inward diffusion of N at the Sc-terminated ScSi(010) surface, axes c < a < b, 1.7 N atoms/nm², from its most stable site on the surface to that up to 2.15 Å deep by BEEF-vdW + harmonic transition-state theory on rescaled rev-vdW-DF2 geometries and vibrations (remark: not checked against measurements; run without spin, though it may be magnetic) -> common logarithm of the first-order rate constant (s⁻¹) at 200 °C -5.5, common logarithm of the first-order rate constant (s⁻¹) at 300 °C -2.3, common logarithm of the first-order rate constant (s⁻¹) at 400 °C -0.1